First-principles data

Formula  Space group  Theory  low-frequency dielectric constant
Zn₄VPN₆  Cm  DFT-PBEsol  13.8